Computed values

MnTiS2Br2 in #25; LDA; energy of formation -1.26 eV/atom